{"compound": "FeNi5Pd intermetallic", "space_group": "Imm2", "method": "PBEsol", "ρ [g cm⁻³]": 9.656, "average nearest-neighbor distance [Å]": 2.435, "cell parameter a [Å]": 2.532, "lattice parameter b [Å]": 3.487, "lattice parameter c [Å]": 17.75, "mean bond length between the Pd site and its 12 nearest neighbours [Å]": 2.577}